First-principles data

Task: estimate the r2SCAN on r2SCAN+rVV10 geometries result for 2H-MoSe2 (P63/mmc) with Ge on 2.08% of the Se sites (6.7×10²⁰ cm⁻³) (bulk layered crystal, periodic array of neutral dopants, at the undoped r2SCAN+rVV10 lattice, no spin-orbit coupling) (remark: not checked against measurements; the valence band edge is ill-defined).
Answer: calculated average energy of the Ge p in-gap band measured from the valence-band maximum 0.44 eV, calculated low-energy edge of the Ge p gap level, E − E_V 0.38 eV, calculated top of the Ge p impurity level in the band gap, relative to the valence band maximum 0.56 eV, degree of filling of the germanium p level in the forbidden gap 0.0 % and percentage of the Ge p defect level within the gap projected onto Ge 27 %